First-principles data

With r2SCAN meta-GGA, we obtain for MnBO3 (No. 15) a largest spin moment on one atom of 3.840 μB.